Simulation summary

When tetragonal Na$_2$SrV$_4$O$_{12}$ (space group P4/nbm) is calculated with r²SCAN shifted to the HSE06 gap, the direct-transition absorption onset at α = 1 × 10⁴ cm⁻¹ is 4.63 eV, the calculated onset energy in excess of the band gap E$_g$ is 0.06 eV, the direct-transition absorption onset at α = 10 × 10⁴ cm⁻¹ is 4.83 eV, the α$_{dir}$(589 nm) is 0.00 per μm and the photovoltaic efficiency limit of a 0.5 μm film from direct optical transitions is 0.0 %.

We ran r2SCAN meta-GGA on tetragonal Ta$_4$FeRu$_3$ (space group I4/mmm) and found that its average interband ε₂ between 800 and 2500 nm is 37.

When tetragonal CsKHgO$_2$ (space group I4mm) is calculated with r2SCAN meta-GGA, the m$_e$* in the ab plane is 1.2 mₑ and the electron effective mass along c is 1.1 mₑ.

We ran r²SCAN+rVV10 shifted to the HSE06 gap on trigonal Mg$_2$In$_2$Te$_5$ (space group P$\bar{3}$m1) and found that its calculated onset energy in excess of the band gap E$_g$ is 0.43 eV, its direct-transition absorption onset at α = 10 × 10⁴ cm⁻¹ is 2.23 eV, its α$_{dir}$(589 nm) is 7.1 per μm and its photovoltaic efficiency limit of a 0.5 μm film from direct optical transitions is 23.3 %.

When monoclinic Y$_4$Au$_2$In$_5$ (space group P2/m) is calculated with r2SCAN meta-GGA, the real part ε$_1$ of the complex permittivity for 633 nm light is -2.0 and the imaginary relative permittivity (2nk) at 633 nm is 18.

We ran r2SCAN meta-GGA on cubic Ti$_2$Rh$_6$B (space group Fm$\bar{3}$m) and found that its real part ε$_1$ of the complex permittivity for 633 nm light is 21 and its imaginary relative permittivity (2nk) at 633 nm is 39.

We ran r2SCAN meta-GGA on tetragonal Ni$_{12}$P$_5$ (space group I4/m) and found that its imaginary dielectric function ε$_2$ (interband only) at 3 eV is 10 and its imaginary dielectric function ε$_2$ (interband only) at 5 eV is 7.2.

We ran r²SCAN+U on trigonal Cs3NaPu2Cl9 (space group P-3m1, trigonal) and found that its unsigned on-site spin magnetic moment (Pu, w/ SOC) is 4.91 μ_B.